Computed values

Q: What does ωB97M-V//ωB97X-D3(BJ) give for gaseous Ta(OEt)3 (name: triethoxotantalum) (remark: not checked against measurements)?
A: The vertical ionization energy is 5.76 eV and the adiabatic ionization energy is 5.63 eV.